Computed values

CdMgLi$_2$As$_2$ in P$\bar{4}$m2, tetragonal by r2SCAN -> bulk modulus 52 GPa
Cs2CaCdI6 in P-3m1, (10-10) surface, 21.4 Å film by r2SCAN -> electron affinity 2.85 eV
Ni$_8$PtCoMn$_2$ in P2/m, monoclinic by PBEsol -> density of states within about 0.4 eV of the Fermi level 1.385 states/eV per atom, spin polarisation near the Fermi level -10.33 %, largest spin moment on one atom 2.973 μB
CoGa2 in I4/mmm, (100) surface, 4.0 Å film by r2SCAN -> work function 4.68 eV
TiTlCs$_2$Br$_6$ in I4/mmm, tetragonal by r2SCAN -> computed widest gap near the Fermi level 1.848 eV, computed gap between filled and empty levels 0.000 eV
Ba3Au4 in Immm by LDA -> density of states within about 0.2 eV of the Fermi level 0.559 states/eV per atom
HfFe$_2$F$_8$(110) surface in I$\bar{4}$2m, tetragonal, 3.5 Å thick layer by HISS -> largest spin moment on one atom 3.579 μB
SrPtIn in P31m by r2SCAN -> density of states within about 0.4 eV of the Fermi level 0.474 states/eV per atom
Pd2Au5Ag2 in C2/m, (100) surface, 8.5 Å film by rev-vdW-DF2 (remark: doubtful) -> work function 5.17 eV
Hf$_4$SSe$_6$Te in P3m1, trigonal, neutral Se vacancy (VSe) (site 5 of 6), 36-atom simulation cell by HSE06+D3(BJ) -> density of states within about 0.4 eV of the Fermi level 0.265 states/eV per atom
Sr$_4$Sb$_3$ in I$\bar{4}$3d, cubic, neutral Sb antisite on the Sr site (SbSr), in the strontium-rich limit, using a cell of 28 atoms by SevenNet-0 (machine-learned potential) -> formation energy 4.11 eV
Ge$_9$Si$_2$C in P3m1, trigonal, neutral Ge vacancy (VGe) (site 2 of 9), pure-element reservoirs, 48-atom supercell by PET-MAD-S 1.6 (machine-learned potential) -> formation energy 3.06 eV